Calculated properties

r²SCAN gives the Zr vacancy in zircon-type ZrSiO4 (total spin moment of 1 μB in the +1 charge state and 0 μB in the 0 charge state) (remark: the spin is unsure; such energies were too low in their lab check) a vertical emission energy if radiative (electron capture at charge +1) of 3.71 eV and a vertical photoionization energy (hole release from charge +1) of 1.53 eV.